Calculated properties

Calculations on KPbIF2 (Cmcm) with hybrid DFT (HSE06) yield a calculated minimum direct band gap of 4.37 eV, a calculated energy gap including spin-orbit interaction of 3.62 eV and a calculated spin-orbit-corrected direct band-gap energy of 3.67 eV. Calculations on CaSbCl6 (C2/m) with hybrid DFT (HSE06) yield a calculated minimum direct band gap of 0.96 eV. With DFT (r2SCAN), we obtain for ZrNbCAs (P-3m1) a formation energy per atom of -1.0 eV/atom. Calculations on Y3SbAs2 (Immm) with r²SCAN+rVV10 yield a formation energy per atom of -1.7 eV/atom. With DFT (r2SCAN), we obtain for Fe7Al12 (P-1) a net magnetization of 0.0 μB per atom. With DFT (r2SCAN), we obtain for SrBiNpO6 (P-31c) an occupation n_5f per Np atom of 3.5, a mean energy of the filled neptunium 5f states measured from the valence band edge of -1.75 eV, an occupation n_2p per O atom of 4.7 and a mean energy of the filled oxygen 2p states measured from the valence band edge of -1.93 eV. Calculations on Sc2RuAl3 (R-3m) with DFT (r2SCAN) yield an ε_2^inter(0.5 eV) of 72, an ε_2^inter(0.75 eV) of 42, an ε_2^inter(1 eV) of 37, an ε_2^inter(1.25 eV) of 30, an ε_2^inter(1.5 eV) of 18 and an ε_2^inter(2 eV) of 15. Calculations on InSiTe3 (C2/m) with r²SCAN+rVV10 shifted to the HSE06 gap yield a calculated absorption onset relative to the band gap of 0.37 eV, a direct optical absorption onset E_onset at 10 μm⁻¹ of 2.08 eV, a direct absorption coefficient at 589 nm of 11 per μm and an ideal solar cell efficiency for a 0.5 μm thick absorber with direct absorption only of 25.3 %.